DFT results

According to r2SCAN+U fit to orders, Monte Carlo, Li2CoFe3O6 (lithium cobalt iron oxide) (space group C2/m) (transition: Curie) has a Curie point from a fit to magnetic orderings of 196 K.
At the r²SCAN level, YCd2 (space group P-3m1) shows a cell volume per atom of 24.0 Å³/atom.